Simulation summary

At the PET-MAD-S 1.6 (machine-learned potential) level, Ta₈CN₇ [Pm] (+3% strain applied along the [100] axis) shows an energy relative to the unstrained cell of 14.66 meV/atom and a uniaxial stress, positive in tension of 6.362 GPa.